DFT results

At the r2SCAN on HSE06 geometries level, a substitutional vanadium impurity in diamond-cubic Ge (at the measured lattice, charge -1, spin 1, about Td symmetry, nucleus: Ge with 3 Ge at 2.44 Å and 1 V at 2.47 Å, 2.47 Å from the atom with the most spin, mean of 4 alike) (remark: the isotropic part lacks core polarization) shows an isotropic ⁷³Ge hyperfine coupling a of 23.4 MHz and an axial ⁷³Ge hyperfine coupling b (A∥ = a + 2b) of 1.10 MHz.

At the B3LYP-D4/C-PCM level, the first transition state in the aqueous cleavage of the Si-O bond of Si(CH3)(OH)2-OSiH3 (a cluster model of a low-k organosilicate) by HF (4 further explicit waters, etchant at 1 mol/L, associative path; at this point: Si-F forms) shows a Si-O distance (bond to the leaving group) of 1.691 Å, a magnitude of the imaginary frequency of 163 cm-1, a Si-F distance (forming bond) of 2.193 Å and an angle between the forming bond and the bond to the leaving group of 174 degrees.

According to ωB97M-V/SMD//B3LYP-D4, the first intermediate in the aqueous cleavage of the Si-N bond of Si(CH2SiH3)(OH)2-NHSiH3 (a cluster model of SiCN) by HO2⁻ (keeping its O-O bond) (3 further explicit waters, etchant at 1 mol/L, associative path; at this point: adduct) has a Si-N Wiberg bond order (bond to the leaving group) of 0.74, an intrinsic atomic orbital charge on the central Si of 1.71 e and an intrinsic atomic orbital charge on the leaving N of -1.17 e.

According to PBEsol on r2SCAN geometries, one impact of a neutral 25 eV He atom on a-Si₃N₄ with F and NH (rearranged structure) (θ = 0°, impact point 0.1 Å from the uppermost Si atom, impact parameter 0.69 Å to an F at +0.6 Å and 0.10 Å to an Si at −0.8 Å relative to the top, T_s = 0 K, at the instant of maximum projectile force) (remark: not checked against measurements; one trajectory, not a mean; a learned potential made the glass) has a potential energy (relative to the slab at rest and the projectile far away) of 11.18 eV.

According to HSE06 on r2SCAN geometries, an O atom (bonded to 3 Ga and 1 Zn; to 3 Ga without the defect; 3.95 Å from the defect) at an O vacancy holding two H (charge +2; as one H on metal and a hydroxyl; the missing O was bonded to 1 In, 1 Ga and 1 Zn; nearest metals Ga at 2.0 Å, In at 2.2 Å, Zn at 2.2 Å, Ga at 3.2 Å and Ga at 3.8 Å) in a-In–Ga–Zn–O with cation ratio In:Ga:Zn = 1:4:1 (remark: such values missed their lab check; a learned potential made the glass) has a quadrupole coupling C_Q of ¹⁷O of 3.95 MHz.

According to rev-vdW-DF2, Si₂H₆* dissociation to SiH₃SiH₂* and H* on the Ni/Si-terminated NiSi(111) surface at a preadsorbed PF₃ coverage of 2.6 nm⁻² (surface cell area 1.16 nm²) (remark: this method missed its lab check on clean surfaces' barriers; the layer rearranges into a higher form than its reference, and a lower one may exist) has an activation barrier from the adsorbed reactant of 0.41 eV and a reverse activation barrier from the separately adsorbed products of 1.66 eV.

According to RPBE + harmonic transition-state theory on rescaled rev-vdW-DF2 geometries and vibrations, inward diffusion of S at the Al/Rh-terminated RhAl(110) surface (1.3 S atoms/nm², from its most stable site on the surface to that 2.15 to 4.3 Å deep) (remark: not checked against measurements; the saddle leads to a state with a displaced host atom) has a log10 of the rate constant in s⁻¹ (200 °C) of -54.0, a log10 of the rate constant in s⁻¹ (300 °C) of -42.4 and a log10 of the rate constant in s⁻¹ (400 °C) of -34.2.

At the r2SCAN-D4/SMD//B3LYP-D4 level, the Si–C cleavage reaction Si(OSiH₃)(OH)₂–CH₃ + OH⁻ + N(CH₃)₄⁺ in water (cluster model of low-κ OSG) (3 more waters included explicitly, 1 mol dm⁻³ etchant with its components already associated, proceeds associatively) (remark: this method missed its lab check; the change with temperature is unreliable; B3LYP-D4 and ωB97M-V disagree, so the saddle may be misplaced) shows a log10 of the Eyring rate per bond in s⁻¹ (80 °C, 1 mol/L of preassociated etchant) of -6.9.

According to PBEsol on HSE06 geometries, the C_{N}–Ti_{Al} center in wurtzite AlN (space group P6₃mc, #186) (charge +1, spin 1/2, about C3v symmetry, nucleus: N with 4 Al at 1.89 to 1.90 Å, 3.0 Å from the atom with the most spin, mean of 3 alike) has an isotropic ¹⁴N hyperfine coupling a of 2.78 MHz, an axial ¹⁴N hyperfine coupling b (A∥ = a + 2b) of 3.51 MHz, a quadrupole coupling eQVzz/h of ¹⁴N of 0.47 MHz and a net spin on the atom (in its Voronoi cell) of 0.067 electrons.

At the HSE06 level, a Ge vacancy near the interface of SiO2 on Si0.75Ge0.25(110) strained to Si (2.9 Å into the Si0.75Ge0.25 from interface 1, at a site bonded to 1 Ge + 3 Si) (remark: one site in one model; one charge is only metastable; the defect moves or rebonds away from this site; not converged with the cell's size; this method missed its lab check; includes rebonding) shows a mass-weighted displacement ΔQ between the charge states (+2/0) of 14.7 amu^½ Å.

According to LAK ΔSCF on r2SCAN geometries, a Zn atom (with a share of the trapped electrons; neighbours O at 1.92, 2.03 and 2.11 Å; nearest metal In at 2.49 Å; 4.28 Å from the defect) at interstitial H (charge -1; as a hydroxyl; nearest metals In at 2.3 Å, In at 2.5 Å, Zn at 2.5 Å, Zn at 2.6 Å and Zn at 2.7 Å) in a-In–Ga–Zn–O with cation ratio In:Ga:Zn = 2:1:3 (remark: not checked against measurements; a learned potential made the glass; metals trap two of the electrons, and in HSE06 such forms are almost never as stable as charge +1; without the cell's charged background, about 0.2 eV higher per unit of positive charge) has a core-level Zn 2p binding-energy shift (relative to its element's mean in the defect-free film) of -0.12 eV.

According to rev-vdW-DF2, N₂H₄ on Cl/Mo(321) at an Cl precoverage of 7.2 atoms/nm² (surface cell area 1.11 nm²) has a net Bader charge on the adsorbate of 0.12 e, a work function change on adsorption of -0.37 eV and a highest harmonic wavenumber of the adsorbate of 3340 cm-1.

At the BEEF-vdW on rev-vdW-DF2 geometries level, an ordered monolayer of the carboxylic acid C12H22O2 (R-COOH → RCOO* + ½ H2, R = undec-10-enyl) on bare Al(111) (4.15 molecules per nm², 2 per cell) (remark: this kind of calculation missed its lab check; such changes were mostly too negative; a thicker slab binds a little more weakly) shows a change in work function on coating of -1.20 eV.

At the r2SCAN level, an In atom (bonded to 4 O; 3.17 Å from the defect) at an O vacancy holding two H (charge 0; as two H on metals; the missing O was bonded to 4 In; nearest metals In at 1.9 Å, In at 2.1 Å, In at 2.4 Å, In at 2.6 Å and In at 3.4 Å) in amorphous indium-zinc oxide (2:1 In:Zn) (remark: such values missed their lab check, which had only other elements; a learned potential made the glass; the sign means little, as η is near 1) shows a quadrupole coupling C_Q of ¹¹⁵In of 262 MHz and a field-gradient asymmetry η of 0.96.

According to optB88-vdW//rev-vdW-DF2, the reaction Ir(C2H4)2(acac)* → Ir(C2H4)2* + acac* on Ir(211) precovered with 7.7 NH per nm² (1.82 nm² cell, acac: acetylacetonate) (remark: the same calculation in rev-vdW-DF2 missed its lab check on clean surfaces' barriers; the barrier may be far too high, as the path may not begin at the reactant's lowest pose; DFT didn't follow the whole path) has an activation barrier from the adsorbed reactant of 1.21 eV and an energy of the transition state relative to the gas-phase reactant of -0.47 eV.

At the HSE06 on r2SCAN geometries level, a Ga atom (bonded to 6 O at 1.94 to 2.08 Å) in amorphous indium-gallium oxide (1:2 In:Ga) (quenched structure 3, no defects) (remark: such values missed their lab check; a learned potential made the glass) shows a quadrupole coupling C_Q of ⁷¹Ga of 9.1 MHz.